Within r2SCANh, Ag7 In1 N16 P8 (space group P-4, No. 81) is found to have a net magnetic moment μ of 0.0 μB/atom.

Within r²SCAN, Pd4GeP (space group Pnma) is found to have a net magnetic moment μ of 0.0 μB/atom.

Mg3Se2S (space group Cc) was studied in r2SCAN+rVV10, where its net magnetic moment μ equals 0.0 μB/atom.

Within r²SCAN, Ge9 O16 (space group P1, No. 1) is found to have a net magnetic moment μ of 0.0 μB/atom.

Within r²SCAN, ZrAsP (space group P4/nmm) is found to have a net magnetic moment μ of 0.0 μB/atom.

CuZn7Ta16O48 (space group C2/m) was studied in r2SCANh (remark: the magnetic order is undecided), where its net magnetic moment μ equals 0.0 μB/atom.

Within HSE, Ag3In2(AsO4)3 (space group R-3c) is found to have a net magnetic moment μ of 0.0 μB/atom.

Ag2 As1 Cu1 S4 (space group I-42m, No. 121) was studied in HSE, where its net magnetic moment μ equals 0.0 μB/atom.

Within r²SCAN, BaSr2Nb6F20 (space group P21/m) is found to have a net magnetic moment μ of 0.0 μB/atom.

Within r2SCAN+U+rVV10, Mo1 Ni2 O15 V4 (space group C2/m, No. 12) (remark: the magnetic order is undecided) is found to have a net magnetic moment μ of 0.0 μB/atom.

CaLaHgAuO4 (space group P2/m) was studied in r²SCAN, where its net magnetic moment μ equals 0.0 μB/atom.

Within r²SCAN, O6 Ta1 Ti2 (space group P4_2/mnm, No. 136) (remark: the magnetic order is undecided) is found to have a net magnetic moment μ of 0.1 μB/atom.